HSE gives a Hf atom occupying an Al lattice site paired with a Si atom occupying an Al lattice site in theta-alumina a defect magnetic moment μ in the q = +2 state of 0 μB, a defect magnetic moment μ in the q = 0 state of 0 μB, a defect magnetic moment μ in the q = -1 state of 1 μB and a defect magnetic moment μ in the q = -2 state of 0 μB.